Simulation summary

monoclinic gallium sesquioxide, Sb on the Ga site (SbGa), charge +1, spin 1/2, on the Ga site with 6 O at a mean 2.00 Å, about Cs symmetry, nucleus: O with 3 Ga at 1.89 to 2.15 Å and 1 Sb at 2.09 Å, 2.09 Å from the atom with the most spin / DD-PBE0 on HSE06 geometries (remark: this charge is never the stable one; the sign means little, as η is near 1) / ¹⁷O nuclear quadrupole coupling e²Qq/h: 2.16 MHz
Cl-terminated Ge(100)-(2×1) (one Cl per dimer atom), etch step (*Ge)2(*GeCl)GeCl + H2O(g) + H2O(g) → (*Ge)2(*GeCl)Ge(OH) + HCl(g) + H2O(g) (H2O replacing Cl, with a second H2O as the proton's relay), 1.28 nm² surface cell / HSE06-D3(BJ)//r²SCAN+rVV10 with a ωB97M-V cluster correction (remark: r2SCAN+rVV10 missed its lab check on barriers; a higher saddle may lie on the way; a lower path may exist; the saddle may be that of another motion) / reverse barrier height measured from the adsorbed product state: 0.18 eV
aluminium nitride (AlN), complex formed by Y on the Al site and a N monovacancy (YAl–VN), charge 0, spin 1/2, about Cs symmetry, nucleus: N with 3 Al at 1.86 to 1.87 Å and 1 Y at 2.26 Å, 2.26 Å from the atom with the most spin / PBEsol on HSE06 geometries / isotropic ¹⁴N hfcc: -0.73 MHz / ¹⁴N anisotropic hyperfine constant b (A∥ = a + 2b): 0.91 MHz / ¹⁴N nuclear quadrupole coupling constant: -0.74 MHz / Voronoi spin population of the atom: 0.024 electrons
bond-breaking step CH2OH* → CH2* + OH* on the Al/Cu-terminated (101) slab of θ-CuAl2 / RPBE//rev-vdW-DF2 / forward barrier Ea,fwd, referenced to the adsorbed reactant: 0.59 eV
amorphous SiO2 on an amorphous InGaZnO4 substrate (structural model 2), Ga vacancy with added H (charge +2; spin moment 2 μB; 2.2 Å into the amorphous InGaZnO4 from the interface; nearest its centre are H at 0.4 Å, O at 1.3 Å and O at 1.8 Å) in a stack / PBEsol on HSE06 geometries (remark: atoms' shifts narrowly missed their lab check; one small model of the interface; includes a wider rearrangement of the stack; atoms move off their sites) / defect-induced initial-state O 1s core-level shift for one atom 3.4 Å from the defect center: 0.23 eV / defect-induced initial-state O 1s core-level shift for one atom 3.6 Å from the defect center: 0.32 eV / defect-induced initial-state Ga 2p core-level shift for one atom 3.6 Å from the defect center: 0.37 eV / defect-induced initial-state Zn 2p core-level shift for one atom 3.7 Å from the defect center: 0.82 eV / defect-induced initial-state O 1s core-level shift for one atom 3.8 Å from the defect center: 0.39 eV / defect-induced initial-state O 1s core-level shift for one atom 3.9 Å from the defect center: 0.64 eV
α-aluminum(III) oxide [No. 167], Co on the Al site (CoAl), charge -1, spin 3/2, about C3 symmetry, nucleus: O with 3 Al at 1.81 to 1.93 Å and 1 Co at 2.14 Å, 2.14 Å from the atom with the most spin, mean of 3 alike / DD-PBE0 on HSE06 geometries / isotropic hyperfine parameter a for ¹⁷O: -11.6 MHz / ¹⁷O anisotropic HFCC A_aniso (A∥ = A_iso + 2A_aniso): -2.76 MHz / ¹⁷O nuclear quadrupole coupling e²Qq/h: 2.45 MHz / Voronoi spin population of the atom: 0.038 electrons
bare Ir(111), band of the Si-H stretch of SiH bonded to three Ir (one mode per cell) at the reacting site after the step SiH2Cl* → SiH2* + Cl* (earlier: SiH2Cl2 dissociates at its bond to Cl), 1.0 nm² cell / rev-vdW-DF2 (remark: not checked against measurements; one H had left the Si atom beforehand, which the equation doesn't show; the product may have lower forms) / infrared intensity I⊥ (per cell, field perpendicular to the surface plane): 23 km/mol
monoclinic ZrO2 [P21/c], C on O's site next to C on O's site, charge -1, spin 1/2, on the O site with 4 Zr at a mean 2.21 Å and the O site with 3 Zr at a mean 2.09 Å, about C1 symmetry, nucleus: C with 1 C at 1.44 Å and 4 Zr at 2.14 to 2.41 Å, part of the defect, 1.44 Å from the atom with the most spin / PBEsol on HSE06 geometries (remark: this charge is never the stable one) / ¹³C Fermi contact term a: -3.46 MHz / b(¹³C) (where A∥ = a + 2b): 14.2 MHz / Voronoi spin population of the atom: 0.183 electrons
cubic ordered Ga0.25Al0.75P [No. 215], Sb on the Al site (SbAl), alloy with an ordered atomic arrangement / HSE06 hybrid DFT / d_min(Sb–P), q = +2: 2.48 Å / displacement of Sb from the lattice site in charge state +2: 0.00 Å / d_min(Sb–P), q = 0: 2.60 Å / displacement of Sb from the lattice site in charge state 0: 0.13 Å
elementary step SiHCl3* → SiHCl2* + Cl* on CoSi2(111) (Si termination) with CO pre-adsorbed at 3.6 per nm², surface cell area 1.12 nm² / optB88-vdW//rev-vdW-DF2 (remark: not checked against measurements) / ΔEr (each adsorbed species calculated separately): -0.31 eV
Al transport along the coincidence interface of Mo(110) with TiN(111), Ti-terminated, 14:13 supercell match, relative rotation 0.8°, with the strain (0.2% and -2.7%) applied to TiN / RPBE (remark: the same calculation in r2SCAN missed its lab check; an idealized interface) / Q along [-111] (formation + migration): 3.71 eV / Q along [1-12] (formation + migration): 3.71 eV
the reaction SiH3CH3* → CH3* + SiH3* on Si-terminated MnP-type RhSi(011) (axes b < a < c) precovered with 20.2 Rh per nm², 1.58 nm² cell / rev-vdW-DF2 (remark: this method missed its lab check on clean surfaces' barriers; it may split as it lands; the path may rise further; only an estimate, as no saddle converged; further bonds break past the saddle) / forward barrier Ea,fwd, referenced to the adsorbed reactant: 0.03 eV
hydroxylated α-cristobalite SiO2(101) with 4.9 single silanols per nm², reaction O-Fe(C5H5)* + H2S → O-Fe(SH)* + CpH (co-reactant's ligand exchange; following O-H* + FeCp2 → O-Fe(C5H5)* + CpH; the grafted Fe is bonded to one O and one OH of the surface), 1.63 nm² surface cell / transition-state theory on ωB97M-V//r²SCAN+rVV10 (remark: r2SCAN+rVV10 missed its lab check on barriers) / log10 of the gas-surface reaction rate in s⁻¹ per free site at a reactant gas pressure of 1 Torr and 100 °C: -1.8 / log10 of the gas-surface reaction rate in s⁻¹ per free site at a reactant gas pressure of 1 Torr and 200 °C: -1.0 / log10 of the gas-surface reaction rate in s⁻¹ per free site at a reactant gas pressure of 1 Torr and 300 °C: -0.4 / log10 of the gas-surface reaction rate in s⁻¹ per free site at a reactant gas pressure of 1 Torr and 400 °C: 0.0 / common logarithm of the rate constant in s⁻¹ for the adsorbed reactant to cross the barrier at 100 °C: 2.7 / common logarithm of the rate constant in s⁻¹ for the adsorbed reactant to cross the barrier at 200 °C: 4.7
gas-phase ligand exchange RuOF4 + HN(CH3)2 → RuO(N(CH3)2)F3 + HF / transition-state theory with Eckart tunneling on CCSD(T)//ωB97X-D3(BJ) (remark: the same calculation in ωB97M-V missed its lab check on rates; overstated, as the saddle lies below the reactants; its basis overbinds saddles with such heavy atoms, so the barrier is probably too low) / log10(k∞/cm³ molecule⁻¹ s⁻¹) at 100 °C: -9.4 / log10(k∞/cm³ molecule⁻¹ s⁻¹) at 200 °C: -9.4 / log10(k∞/cm³ molecule⁻¹ s⁻¹) at 300 °C: -9.4 / log10(k∞/cm³ molecule⁻¹ s⁻¹) at 400 °C: -9.5
Si–Si bond oxidation in SiH2(SiH3)-SiH3 (Si cluster model) by aqueous HO2⁻, stepwise oxidation mechanism, 2 additional explicit waters, etchant concentration 1 mol/L / ωB97M-V/SMD//B3LYP-D4 (remark: this method missed its lab check; the vibrations don't confirm a saddle) / G(TS1) − G(separated reactants) for Si–O formation at 25 °C: 32.7 kJ mol⁻¹
SiH2I2 on Si-terminated C54 TiSi2(111) with a preadsorbed iodine density of 5.9 × 10¹⁴ atoms/cm², surface cell area 1.36 nm² / RPBE//rev-vdW-DF2 (remark: the same calculation in rev-vdW-DF2 missed its lab check on clean surfaces; the layer has a lower arrangement that the search missed) / surface binding energy of the adsorbate, Eb (negative if bound): 0.49 eV